gaseous In(SiMe3)Cl2, name: dichloro(trimethylsilyl)indium
functional: G0W0@ωB97X-D3(BJ)//ωB97X-D3(BJ)
remark: not checked against measurements
binding energy of occupied level 14 counted down from the HOMO, degenerate levels counted once: 23.6 eV
binding energy of occupied level 15 counted down from the HOMO, degenerate levels counted once: 23.9 eV
binding energy of occupied level 16 counted down from the HOMO, degenerate levels counted once: 25.1 eV
binding energy of occupied level 17 counted down from the HOMO, degenerate levels counted once: 25.3 eV

gaseous Zn(NEtMe)2, name: bis(ethylmethylamido)zinc
functional: G0W0@ωB97X-D3(BJ)//ωB97X-D3(BJ)
remark: not checked against measurements
binding energy of occupied level 14 counted down from the HOMO, degenerate levels counted once: 16.6 eV
binding energy of occupied level 15 counted down from the HOMO, degenerate levels counted once: 16.7 eV
binding energy of occupied level 16 counted down from the HOMO, degenerate levels counted once: 19.2 eV
binding energy of occupied level 17 counted down from the HOMO, degenerate levels counted once: 19.6 eV
binding energy of occupied level 18 counted down from the HOMO, degenerate levels counted once: 21.2 eV
binding energy of occupied level 19 counted down from the HOMO, degenerate levels counted once: 23.9 eV